Task: estimate the r2SCAN+D3(BJ) result for InAlSb₂ (space group P3m1).
Answer: bulk modulus B 51 GPa